Simulation summary

cubic LaAlO3 (Pm-3m), +1.5% uniaxial strain along [110] | MACE-MPA-0 (machine-learned potential) | E_strained − E_unstrained: 2.425 meV per atom | applied uniaxial stress (σ > 0 for tension): 4.632 GPa